Computed values

We ran DFT-PBEsol on ZnBeSi2Sb3P (P1) and found that its hole effective mass (harmonic mean over directions) is 0.190 m₀, its polycrystalline shear modulus in the Voigt-Reuss-Hill approximation is 40.92 GPa, its E_Hill is 101.8 GPa, its maximum phonon frequency at Γ (simulation cell) is 537.7 cm⁻¹, its excess enthalpy over a mechanical mixture of I-4 BeZnSi2P4 and I-4 BeZnSi2Sb4 is 28.12 meV/atom and its Poisson's ratio (Hill) is 0.245.

When AgCuMgSiSe4 (I-4) is calculated with DFT (LDA), the hole effective mass (harmonic mean over directions) is 0.244 m₀ and the excess enthalpy over a mechanical mixture of I-42m MgCu2SiSe4 and I-42m MgAg2SiSe4 is -0.748 meV/atom.

We ran DFT-r2SCAN on SnZrTe4 (I-4) and found that its hole effective mass (harmonic mean over directions) is 0.529 m₀.

When ordered Cs0.5Rb0.5Ga0.5In0.5O2 (P2/m) is calculated with DFT-r2SCAN (remark: doubtful), the hole effective mass (harmonic mean over directions) is 1.498 m₀.

We ran r²SCAN+SOC on K2AgYI6 (R3) and found that its hole effective mass (harmonic mean over directions) is 0.832 m₀.

We ran mBJ on ScRbTe2 (R-3m) and found that its hole effective mass (harmonic mean over directions) is 0.377 m₀.

When ordered RbSe0.75S0.25 (P3m1) is calculated with DFT (LDA), the hole effective mass (harmonic mean over directions) is 0.763 m₀, the polycrystalline shear modulus in the Voigt-Reuss-Hill approximation is 9.21 GPa, the E_Hill is 23.66 GPa, the c11 is 39.85 GPa and the c12 is 23.92 GPa.

We ran optPBE-vdW on Sn3Ge3S2Te4 (Cm) and found that its hole effective mass (harmonic mean over directions) is 0.238 m₀.

We ran DFT-PBEsol on Mg2Cd4Se3STe2 (P1) and found that its hole effective mass (harmonic mean over directions) is 0.268 m₀, its polycrystalline shear modulus in the Voigt-Reuss-Hill approximation is 14.66 GPa, its E_Hill is 39.87 GPa, its maximum phonon frequency at Γ (simulation cell) is 322.8 cm⁻¹, its excess enthalpy over a mechanical mixture of Imm2 MgCd2S2Te and Imm2 MgCd2Se2Te is 1.222 meV/atom and its Poisson's ratio (Hill) is 0.360.

We ran GFN1-xTB (tight binding) on AlB4N3P2 (Imm2) (remark: doubtful) and found that its hole effective mass (harmonic mean over directions) is 0.638 m₀.

We ran DFT-PBEsol on BaTiNb2O8 (C2/m) (remark: doubtful) and found that its hole effective mass (harmonic mean over directions) is 2.210 m₀.

We ran DFT-r2SCAN on TiSi4C5 (Imm2) (remark: doubtful) and found that its hole effective mass (harmonic mean over directions) is 0.897 m₀.

We ran mBEEF on AuGaSnS4 (I-4) (remark: doubtful) and found that its hole effective mass (harmonic mean over directions) is 0.476 m₀.

We ran DFT-r2SCAN on Al2ScInSb4 (I-4) and found that its hole effective mass (harmonic mean over directions) is 0.482 m₀.

When K2TeBr4I2 (C2/m) is calculated with v2-sregTM, the hole effective mass (harmonic mean over directions) is 1.284 m₀.

We ran HSE12 on HgAg2SiTe4 (I-42m) and found that its hole effective mass (harmonic mean over directions) is 0.209 m₀.

We ran DFT-PBEsol on NbZr2LaO8 (I-4) (remark: doubtful) and found that its hole effective mass (harmonic mean over directions) is 2.183 m₀.

When RhKSe2 (R3m) is calculated with PBEsol+SOC, the hole effective mass (harmonic mean over directions) is 1.389 m₀.

When AlGa5N6 (Cmmm) is calculated with r²SCAN+D3(BJ)-ATM (remark: doubtful), the hole effective mass (harmonic mean over directions) is 0.639 m₀.

When ordered MgS0.4Se0.4Te0.2 (R3m) is calculated with vdW-DF-C09, the hole effective mass (harmonic mean over directions) is 0.484 m₀.

We ran DFT-PBEsol on GaPO2S2 (P1) and found that its hole effective mass (harmonic mean over directions) is 1.134 m₀, its polycrystalline shear modulus in the Voigt-Reuss-Hill approximation is 18.57 GPa, its E_Hill is 45.00 GPa, its Poisson's ratio (Hill) is 0.212 and its polycrystalline P-wave velocity is 4.194 km s⁻¹.

We ran DFT-PBEsol on LiSbAs2 (I-42d) and found that its hole effective mass (harmonic mean over directions) is 0.182 m₀, its polycrystalline shear modulus in the Voigt-Reuss-Hill approximation is 9.92 GPa, its E_Hill is 27.10 GPa, its c11 is 41.61 GPa and its c12 is 25.56 GPa.

When ordered Mg0.8Zn0.2Se (R3m) is calculated with DFT-r2SCAN, the hole effective mass (harmonic mean over directions) is 0.531 m₀.

We ran N12 on V6Pb2BaO18 (C2) and found that its hole effective mass (harmonic mean over directions) is 4.325 m₀.